Cu5Zn2 (space group No. 12), (001) face, 11.6 Å film by DFT-PBEsol => surface energy γ 1.8 J m⁻²